Calculated properties

## amorphous In-Ga-Zn oxide (In:Ga:Zn = 2:2:1), O atom (bonded to 2 In and 1 Ga at 1.82 to 2.11 Å), defect-free, quenched sample 4
HSE06 on r2SCAN geometries results
remark: such values missed their lab check; a learned potential made the glass
¹⁷O quadrupolar coupling constant C_Q: 4.65 MHz

## amorphous In-Ga-Zn-O (In:Ga:Zn = 3:1:2), O atom (bonded to 1 In and 2 Ga at 1.84 to 2.34 Å), defect-free quenched configuration #6
LAK on r2SCAN geometries results
remark: such values missed their lab check; a learned potential made the glass
¹⁷O quadrupolar coupling constant C_Q: 4.16 MHz

## amorphous InGaZnO₄ cooled from the melt at 3 K/ps, O atom (bonded to 1 In, 1 Ga and 1 Zn; 2.87 Å from the defect) at an O vacancy holding one H (charge +1; as H on metal; the missing O was bonded to 1 In, 1 Ga and 2 Zn; nearest metals Zn at 1.8 Å, In at 2.2 Å, Zn at 2.3 Å, Zn at 3.0 Å and Ga at 3.1 Å)
r2SCAN results
remark: such values missed their lab check; a learned potential made the glass
¹⁷O quadrupolar coupling constant C_Q: 4.88 MHz
electric field gradient asymmetry parameter: 0.88

## amorphous In-Ga-Zn oxide (In:Ga:Zn = 5:1:6), O atom (bonded to 2 In and 1 Ga; 3.59 Å from the defect) at an O vacancy (charge 0; the missing O was bonded to 4 In; nearest metals In at 1.5 Å, In at 2.1 Å, In at 2.2 Å, In at 2.6 Å and Zn at 3.7 Å)
LAK on r2SCAN geometries results
remark: such values missed their lab check; a learned potential made the glass
¹⁷O quadrupolar coupling constant C_Q: 3.17 MHz

## amorphous In-Zn oxide (In:Zn = 1:3), O atom (bonded to 1 In and 2 Zn; 2.68 Å from the defect) at an O vacancy holding one H (charge -1; as H on metal; the missing O was bonded to 2 In and 2 Zn; nearest metals Zn at 1.8 Å, In at 2.0 Å, In at 2.3 Å, Zn at 2.4 Å and Zn at 3.3 Å)
r2SCAN results
remark: such values missed their lab check; a learned potential made the glass; it may ionize in a larger cell; metals trap two of the electrons, and in HSE06 such forms are almost never as stable as charge +1
¹⁷O quadrupolar coupling constant C_Q: 4.38 MHz
electric field gradient asymmetry parameter: 0.20

## amorphous In-Ga-Zn-O (In:Ga:Zn = 4:2:3), O atom (bonded to 2 In and 2 Zn; 2.66 Å from the defect) at interstitial H (charge -1; as H on metal; nearest metals In at 1.9 Å, In at 1.9 Å, Ga at 2.8 Å, Ga at 2.9 Å and In at 3.2 Å)
HSE06 on r2SCAN geometries results
remark: such values missed their lab check; a learned potential made the glass; usually not the lowest form at this charge
¹⁷O quadrupolar coupling constant C_Q: 2.72 MHz

## amorphous In-Ga oxide (In:Ga = 1:5), O atom (bonded to 3 Ga; 3.99 Å from the defect) at an O vacancy (charge 0; the missing O was bonded to 3 Ga; nearest metals Ga at 1.5 Å, Ga at 1.6 Å, Ga at 2.2 Å, Ga at 3.5 Å and Ga at 3.9 Å)
LAK on r2SCAN geometries results
remark: such values missed their lab check; a learned potential made the glass
¹⁷O quadrupolar coupling constant C_Q: 4.67 MHz

## amorphous In-Ga-Zn-O (In:Ga:Zn = 10:1:1), O atom (bonded to 4 In; 3.48 Å from the defect) at interstitial H (charge -1; as a hydroxyl; nearest metals In at 2.6 Å, In at 2.6 Å, In at 2.6 Å, In at 2.7 Å and In at 3.4 Å)
r2SCAN results
remark: such values missed their lab check; a learned potential made the glass; it may ionize in a larger cell; metals trap two of the electrons, and in HSE06 such forms are almost never as stable as charge +1
¹⁷O quadrupolar coupling constant C_Q: 2.24 MHz
electric field gradient asymmetry parameter: 0.72